Computed values

At the DFT-PBEsol level, substitutional In on the Mg site in Ca2MgPt4Al3 (P-4m2) (1 out of 4) shows a DOS near EF (about ±0.4 eV) of 0.437 states/eV per atom.
According to r2SCAN+SOC, substitutional Rh on the Ti site (15-fold site) in Ti5Ge3 (P63/mcm) (1 out of 20) has a DOS near EF (about ±0.4 eV) of 0.717 states/eV per atom.
According to DFT-r2SCAN, Li substituting for Fe (15-fold site) in Fe5Si3 (P63/mcm) (1 in 20) has a DOS near EF (about ±0.4 eV) of 0.633 states/eV per atom, a spin polarization ratio near the Fermi energy of -57.13 %, a net μ_spin per cell of 35.04 μB and a maximum site-projected spin moment of 2.380 μB.
At the DFT (LDA) level, Ga6NSb3As2 (Pm) shows a DOS near EF (about ±0.4 eV) of 0.158 states/eV per atom.
According to DFT-r2SCAN, Li substituting for Al (site 2 of 2) in D022 VAl3 (I4/mmm) (1 in 27) (remark: doubtful: the average over energy may be far from the value at the Fermi level itself, and can even change the other way) has a DOS near EF (about ±0.4 eV) of 0.341 states/eV per atom.
At the rev-vdW-DF2 level, As substituting for Se (site 3 of 3) in Ta2Se3Te (P-6m2) (1 in 18) shows a DOS near EF (about ±0.4 eV) of 0.770 states/eV per atom.
According to DFT-r2SCAN, an Ag substitutional in hcp ruthenium (2.78% Ag substitution) has a DOS near EF (about ±0.4 eV) of 0.773 states/eV per atom.
According to AM05, Ag substituting for Ru in Mg2RuGa (P63/mmc) (1 in 8) has a DOS near EF (about ±0.4 eV) of 0.550 states/eV per atom.
According to DFT-HSE06, substitutional Cr on the Si site in Zr2Si (dizirconium silicide) (I4/mcm) (1 out of 8) has a DOS near EF (about ±0.4 eV) of 0.587 states/eV per atom.
At the WC level, substitutional Cd on the Sn site in Nb6FeSn2 (P31m) (1 out of 6) shows a DOS near EF (about ±0.4 eV) of 0.858 states/eV per atom.
At the DFT-r2SCAN level, NbMoCN (P-6m2) shows a DOS near EF (about ±0.4 eV) of 0.352 states/eV per atom.
According to DFT-PBEsol, Hf substituting for Au in Au3Cu (Pm-3m) (16.7% Hf) has a DOS near EF (about ±0.4 eV) of 0.534 states/eV per atom.
According to N12, a neutral N vacancy (next to 1 Hf, 2 Nb and 3 Ti) in HfTi5Nb2N8 (I4/mmm) (32-atom cell) has a DOS near EF (about ±0.4 eV) of 0.478 states/eV per atom.
According to HSE12s, substitutional Co on the Rh site in Mg3Rh3In (R-3m) (16.7% Co substitution) (remark: doubtful: the run may have ended in a false, metastable or unconverged electronic or spin state) has a DOS near EF (about ±0.4 eV) of 0.277 states/eV per atom.
According to HISS, substitutional Ta on the Hf site in HfPd6Al (P4/mmm) (1 out of 4) has a DOS near EF (about ±0.4 eV) of 0.147 states/eV per atom.
At the r2SCAN+SOC level, Ta6Nb2CN3 (P2/m) shows a DOS near EF (about ±0.4 eV) of 0.398 states/eV per atom.
At the DFT (LDA) level, a neutral P antisite on the Ru site (11-fold site) in YRu6P4 (P-6m2) (calculated in a cell of 33 atoms) shows a DOS near EF (about ±0.4 eV) of 0.422 states/eV per atom.
At the DFT-r2SCAN level, the neutral Ta vacancy (site 1 of 2) in HfTa2NbC4 (Pmm2) (calculated in a cell of 32 atoms) (remark: doubtful) shows a DOS near EF (about ±0.4 eV) of 0.243 states/eV per atom.
According to DFT-HSE06, Sb substituting for Sn (site 3 of 3) in Sn3Ge5 (Cm) (1 in 12) has a DOS near EF (about ±0.4 eV) of 0.145 states/eV per atom.
According to LDA (VWN), a neutral Ni interstitial in SrIrNiZn (R3m) (32-atom cell) has a DOS near EF (about ±0.4 eV) of 0.733 states/eV per atom.
According to r2SCAN-L, HfTiNbSi6 (Cm) has a DOS near EF (about ±0.4 eV) of 0.582 states/eV per atom.
According to DFT (LDA), PdAu14In (Amm2) has a DOS near EF (about ±0.4 eV) of 0.286 states/eV per atom.
According to DFT-HSE06, substitutional Pb on the Hf site in Hf2Si (dihafnium silicide) (I4/mcm) (1 out of 16) has a DOS near EF (about ±0.4 eV) of 0.332 states/eV per atom.
According to DFT-r2SCAN, substitutional S on the N site (site 2 of 3) in Hf3Zr2TiN6 (P-3m1) (1 out of 24) has a DOS near EF (about ±0.4 eV) of 0.312 states/eV per atom.
According to DFT-PBEsol, substitutional F on the O site (next to 2 Ta) in NaBa3Ta2O9 (P-3m1) (1 out of 18) has a DOS near EF (about ±0.4 eV) of 0.479 states/eV per atom.
At the DFT-PBEsol level, substitutional Zr on the Hf site in HfTiCu3 (P4/nmm) (1 out of 8) shows a DOS near EF (about ±0.4 eV) of 0.511 states/eV per atom.
According to DFT-PBEsol, TiIr2Al (I4/mmm) has a DOS near EF (about ±0.4 eV) of 0.280 states/eV per atom.
At the DFT-PBEsol level, Ti2AlC MAX phase (P63/mmc) shows a DOS near EF (about ±0.4 eV) of 0.389 states/eV per atom.
At the DFT-HSE06 level, substitutional Lu on the Mo site in VMoO5 (vanadyl molybdate) (P4/n) (1 out of 4) (remark: doubtful: the average over energy may be far from the value at the Fermi level itself, and can even change the other way) shows a DOS near EF (about ±0.4 eV) of 0.093 states/eV per atom.
At the BEEF-vdW level, a neutral Ga-on-N antisite in Sc3GaN (Pm-3m) (35-atom cell) shows a DOS near EF (about ±0.4 eV) of 0.423 states/eV per atom.
According to HSE03, the neutral Ta vacancy in TaW3N4 (Pmm2) (calculated in a cell of 32 atoms) has a DOS near EF (about ±0.4 eV) of 0.345 states/eV per atom.
According to optPBE-vdW, Sr2HfBiO6 (C2/m) (remark: doubtful: the average over energy may be far from the value at the Fermi level itself, and can even change the other way) has a DOS near EF (about ±0.4 eV) of 0.210 states/eV per atom.